Computed values

r2SCAN predicts that an O atom (bonded to 1 In and 2 Ga; to 2 In and 2 Ga without the defect; 2.76 Å from the defect) at interstitial H (charge +1; as a hydroxyl; nearest metals Ga at 2.3 Å, Ga at 2.4 Å, Ga at 2.5 Å, In at 3.1 Å and In at 3.2 Å) in indium gallium oxide (amorphous, 1 In per 5 Ga) (remark: such values missed their lab check; a learned potential made the glass; the sign means little, as η is near 1) has a ¹⁷O C_Q of 3.15 MHz and an EFG asymmetry parameter η of 0.94.
transition-state theory on optB88-vdW//r2SCAN+rVV10 predicts that the reaction HfCp(NMe2)3 → C11H22HfN3* + H* (by C-H scission; HfCp(NMe2)3 = (cyclopentadienyl)tris(dimethylamido)hafnium) at a full inhibitor layer of methanesulfonic acid (bound by MeSO3H → CH3SO3* + ½ H2; 5.4 per nm²), less one molecule per cell, on Cu(111) (clean surface) (lateral cell area 1.48 nm², under 10 Pa of gas) (remark: not checked against measurements; an unconfirmed saddle; assumes that the H is carried off; the inhibitors move aside, over an unknown barrier; the reference layer relaxed to a lower form; with estimated vibrations) has a log10 of the site-normalized net reaction rate in s⁻¹ at 150 °C, with competing channels neglected of 2.5, a log10 of the site-normalized net reaction rate in s⁻¹ at 250 °C, with competing channels neglected of 1.5 and a log10 of the site-normalized net reaction rate in s⁻¹ at 350 °C, with competing channels neglected of 0.9.
r2SCAN+rVV10//rev-vdW-DF2 gives CH₂CHCHO(a) → CH₂CHCO(a) + H(a) on the Ru(0001) facet (remark: the same calculation in rev-vdW-DF2 missed its lab check) an intrinsic activation energy of the surface step, from the adsorbed reactant of 0.15 eV and a transition-state energy relative to the gas-phase reactant of -2.70 eV.
r2SCAN+rVV10 gives one H2O molecule in x = 1.75 composition of a-SiOₓ modeled by Si₄₀O₇₀ (static, min.-energy site, 1 cell, d(center–nearest atom) = 2.84 Å in pristine glass, min. contact d(H···O) = 2.13 Å) (remark: the glass is a bond-switching model) a total Bader charge of the molecule of 0.01 e, a length of the molecule's longest bond of 0.971 Å, a largest single-atom displacement of the glass network of 0.11 Å and a host strain energy of 0.08 eV.
HSE06 on r2SCAN geometries predicts that an In atom (bonded to 5 O; 2.63 Å from the defect) at an O vacancy (charge +2; the missing O was bonded to 2 In and 1 Zn; nearest metals Zn at 2.0 Å, In at 2.3 Å, In at 2.6 Å, Ga at 3.2 Å and Zn at 3.3 Å) in amorphous In-Ga-Zn-O (In:Ga:Zn = 3:1:2) (remark: such values missed their lab check, which had only other elements; a learned potential made the glass) has an indium-115 quadrupolar coupling C_Q of 358 MHz.
rev-vdW-DF2//r2SCAN+rVV10 predicts that the reaction Hf* + Hhfac(g) → Hf(hfac)* + H* (on O) at a top Hf atom (originally bonded to 6 O) on HfO₂(-111) (monoclinic phase, bare surface) (A = 1.31 nm² per surface cell) (remark: not checked against measurements) has a ligand uptake energy (negative = exothermic) of -2.62 eV.
ωB97M-V without VV10//ωB97X-D3(BJ) gives gaseous MnOF (name: fluorooxomanganese) (remark: spin-contaminated) a dipole moment of 0.04 D.
PBEsol ΔSCF on r2SCAN+rVV10 geometries predicts that a C atom (bonded to H and 2 O) of intact adsorbed HCOOH on amorphous Al₂O₃ surface with F at an areal density of 7.2 atoms/nm² (at a coverage of 0.90/nm²) (remark: not checked against measurements; one small patch, and a learned potential made the glass; the surface is metastable, as it has a lower form; less sure, as electrons probably drifted into a level that the hole pulls down) has an E_B(C 1s) − E_B(C 1s of gaseous HCOOH, site bonded to H and 2 O) of 0.80 eV.
ωB97M-V//PBE0-D3(BJ) predicts that the gas-phase reaction TiCl3(NC4H8) → TiCl3 + NC4H8 (NC4H8: pyrrolidino) (remark: not checked against measurements; unsure, as CCSD(T) disagrees) has a BDE at 298 K of 278.6 kJ/mol, a ΔG (298 K, 1 bar) of 227 kJ/mol, a ΔG (500 K, 1 bar) of 189 kJ/mol and a ΔG (700 K, 1 bar) of 152 kJ/mol.
optB88-vdW//rev-vdW-DF2 gives O adlayer on γ-TiAl (110), Al termination (lateral cell area: 1.37 nm²) (remark: not checked against measurements) an E_f per adsorbate at 0.7 nm⁻² (average, referenced to O₂(g)) of -4.62 eV.
r2SCAN with semicore states predicts that a Zn atom (bonded to 4 O at 1.94 to 2.16 Å) in amorphous In-Ga-Zn-O (In:Ga:Zn = 1:1:2) (no defects, quench #4) (remark: such values missed their lab check; a learned potential made the glass) has a zinc-67 quadrupolar coupling C_Q of 22.7 MHz.
r2SCAN ΔSCF predicts that a complex of interstitial O and a H interstitial defect in α-quartz SiO₂ (P3₂21, no. 154) (charge +1, atom: Si with 4 O at 1.58 to 1.76 Å, 2.5 Å from the defect) (remark: such values missed their lab check; the frozen core may make Si's shifts 10 to 20% too large) has a change in silicon 2p binding energy from its perfect-crystal value of 1.66 eV, an initial-state term of ΔE_B(Si 2p) (defective minus perfect crystal) of 1.72 eV and a core-hole screening component of the silicon 2p XPS chemical shift vs. the defect-free crystal of -0.06 eV.
ωB97X-D3(BJ) predicts that gaseous Ga(acac)2⁺ (singlet, cation of: bis(acetylacetonato)gallium) has a vibrational zero-point energy of 6.228 eV.
HSE06 on r2SCAN geometries predicts that the T2 (I3) stacking fault on (0001) in SiC (P6₃mc, no. 186) (remark: not checked against measurements) has a fault energy per unit area of -46.3 mJ/m².
PBE0-D3(BJ) on r2SCAN+rVV10 geometries predicts that the reaction Hf-O + H2O → Hf-OH + H-O of one molecule with one Hf-O bond in Hf₂Si₂O₅N₂ with an amorphous structure (for one typical 2.11 Å bond joining the target Hf (neighbors: 4 O, 2 N) to the leaving O (neighbors: 1 Si, 2 Hf, angles to this bond 97° and 100°)) (remark: the same calculation in r2SCAN+rVV10 missed its lab check on reaction energies; a learned potential made the glass; other bonds change too; the search is unsure in glasses with a metal; the attacked bond doesn't fully break) has a ΔE_rxn (vs. free molecule + empty glass, negative = favourable) of 0.04 eV.
transition-state theory on r2SCAN+rVV10 gives the reaction N-H* + SiH2I2 → N-SiH2I* + HI on non-crystalline Si₃N₄ with 4.3 surface NH₂ and 4.3 surface NH per square nanometer (lateral cell area 1.16 nm², under 10 Pa of gas) (remark: this method missed its lab check on sticking probabilities; its edge-sharing tetrahedra may be unusually reactive; one patch of a glass that a learned potential made; the adsorbed molecule has a nearly broken bond; the slab has a lower form) an Arrhenius E_a of the reaction from the adsorbed state at 250 °C of 0.44 eV, a log10(ν / s⁻¹) of the reaction out of the adsorbed state at 250 °C of 11.7 and a log k (base 10, k in s⁻¹) for the surface reaction from the adsorbed state at 250 °C of 7.5.
HISS gives interstitial H in a non-crystalline In-Ga-Zn mixed oxide (In:Ga:Zn = 4:2:3 by moles of metal) (site mean, E_F set to the CBM, μ = ½E(H₂)) (remark: a learned potential made the glass; not checked against measurements) a formation energy at charge +1 of -0.48 eV and a formation energy of the defect with charge -1 (non-hydride configurations excluded at charge -1) of 0.85 eV.
r2SCAN-D4//ωB97X-D3(BJ) gives the gas-phase reaction Hf(CH3)2Cp2 + HOSiH2OSiH2OH → Hf(OSiH2OSiH2OH)(CH3)2Cp + CpH (second reactant: a molecular model of a pair of neighbouring silanols; surface modeled: silica) (remark: not checked against measurements; the new group bends back onto the metal, which a surface may not allow) an enthalpy change of the reaction at 298 K of -24.7 kJ/mol.
rev-vdW-DF2//r2SCAN+rVV10 gives the reaction Ga(OH)2* + F* → Ga vacancy + GaF(OH)2(g) at a top Ga atom (originally bonded to 3 F and 2 O) on fluorine-passivated β-Ga₂O₃(010) with 11.6 fluorine atoms per nm² (A = 1.37 nm² per surface cell) (remark: not checked against measurements; the surface is metastable, as it has a lower form) an energy change on desorption of the etch product of 4.53 eV.
B2GP-PLYP-D3(BJ)//ωB97X-D3(BJ) gives gaseous GeH (name: germylidyne radical) (remark: not checked against measurements) an ionization energy without geometry relaxation of 7.73 eV, an adiabatic ionization energy (AIE) of 7.73 eV, an electron affinity at the fixed neutral geometry of 1.06 eV, an adiabatic electron affinity E_ea of 1.08 eV and a first VDE of the corresponding monoanion of 1.07 eV.
ωB97M-V/SMD//B3LYP-D4 with 12 explicit outer waters gives [GeF(OH)₅]2- in aqueous media (octahedral coordination, spin singlet) a combined IAO charge of all outer-sphere H2O molecules of -0.67 e.
CCSD(T)//ωB97X-D3(BJ) predicts that the gas-phase dissociative electron attachment e⁻ + PFBr → PBr⁻ + F (remark: not checked against measurements) has a 0 K thermochemical limit for the reaction of 3.45 eV.
B2GP-PLYP-D3(BJ)//ωB97X-D3(BJ) predicts that the gas-phase dissociative ionization e⁻ + i-C3F7CN → CF3CFCN⁺ + CF3 + 2 e⁻ (parent molecule: heptafluoroisobutyronitrile) (remark: this method's mean absolute error is over its lab check's limit) has a 0 K thermochemical limit for the reaction of 13.56 eV.
r2SCAN gives zinc blende GaN with B on 6.25% of the cation sites (stress-free, one quasi-random Ga45B3N48 cell) (remark: not checked against measurements) a unit-cell parameter a of 4.444 Å.
rev-vdW-DF2 on r2SCAN+rVV10 geometries predicts that one Mn atom on free-standing monolayer 1H-WS2 with O in place of one S of the upper face (remark: the same calculation in r2SCAN+rVV10 missed its lab check) has a binding energy at the global-minimum site with respect to the free atom, positive if bound of 0.89 eV, a penetration transition-state energy vs. free atom of 2.13 eV, a lowest-energy-site energy with respect to an adatom on the pristine monolayer of -0.45 eV and a transition-state energy of through-layer migration, adatom on the pristine layer as reference of 2.57 eV.
r2SCAN predicts that the W/W via interface, bcc (110) on both sides, with 7 S atoms/nm² at the interface (layers listed bottom to top, close-packed directions aligned) (remark: this method missed its lab check; an idealized interface; the parted faces rebuild) has a work of separation for the easiest cleavage plane of 3.23 J/m^2.
B3LYP-D4/C-PCM gives the first intermediate in the aqueous cleavage of the Y-O bond of Y(OH)2(H2O)-OSi(OH)3 (a cluster model of a silicate of Y) by HF with H3O⁺ (3 further explicit waters, etchant at 1 mol/L, its parts already together, a path on which the metal first binds the new group; at this point: with the bond whole and a new group other than water on the metal) an Y–O distance to the leaving group of 2.169 Å, an yttrium–fluorine distance in the new bond of 2.162 Å and an angle between the newly formed bond and the leaving-group bond of 98 °.
rev-vdW-DF2 predicts that the NbCl₅/cubic TaN(100) adsorption system (bare surface, distorted) (undissociated, 0.65 molecules/nm²) (remark: distant slab atoms move, so it may depend on the cell's size; the thin slab distorts; the surface is metastable, as it has a lower form) has a min. d(Nb–Ta), adsorbate Nb to surface Ta of 2.88 Å.
PBEsol on HSE06 geometries gives a N-on-O antisite defect in sinoite (Si₂N₂O) (charge +1, spin 1, about Cs symmetry, nucleus: Si with 1 O at 1.62 Å and 3 N at 1.71 to 1.74 Å, 3.57 Å from the atom with the most spin, mean of 2 alike) (remark: HSE06, which gave the structure, may spread the hole too far; the isotropic part lacks core polarization) a ²⁹Si isotropic hf coupling (A_xx + A_yy + A_zz)/3 of 2.19 MHz and a ²⁹Si anisotropic HFCC A_aniso (A∥ = A_iso + 2A_aniso) of -0.21 MHz.
LAK with a full core hole on r2SCAN geometries predicts that an O atom (neighbours Ga at 1.88 Å (which has 5 O), Zn at 2.10 Å (5 O), In at 2.14 Å (5 O), In at 2.35 Å (5 O); 2.62 Å from the defect) at an O vacancy (charge 0; the missing O was bonded to 3 In and 1 Zn; nearest metals Zn at 1.6 Å, In at 2.0 Å, In at 2.3 Å, In at 2.5 Å and Zn at 3.0 Å) in glassy InGaZnO₄ (1 eV broadening, energies calibrated against the measured ZnO peak) (remark: not checked against measurements; a learned potential made the glass) has an O K-edge absorption cross section at the 1st of 3 peaks of 1.31 Mb, a maximum cross-section σ_max of O K-edge absorption peak 2 of 3 of 0.48 Mb and an O K-edge XANES peak cross-section (peak 3 of 3) of 0.47 Mb.
LC-ωPBE-D3(BJ)/SMD//B3LYP-D4 with no outer waters gives the reaction [Cu(H₂O)₆]²⁺ + C₃H₃N₂⁻ ⇌ [Cu(C₃H₄N₂)(OH)(H₂O)₃]⁺ + 2 H₂O in aqueous solution (ligand, in any protonation state: imidazole) (remark: the same calculation in ωB97M-V/SMD missed its lab check; the method's mean absolute error on like measurements is 8.8 log units) a log10 K_assoc at T = 25 °C of 22.2.
optB88-vdW//rev-vdW-DF2 predicts that a layer of H adatoms on Si-terminated IrSi (011) (axes b < a < c) (lateral cell area: 1.57 nm²) (remark: not checked against measurements; at best metastable in rev-vdW-DF2) has an E_f per adsorbate at 20.3 nm⁻² (average, referenced to H₂(g)) of -0.16 eV, an E_f per adsorbate at 22.9 nm⁻² (average, referenced to H₂(g)) of -0.07 eV and an E_f per adsorbate at 23.5 nm⁻² (average, referenced to H₂(g)) of -0.04 eV.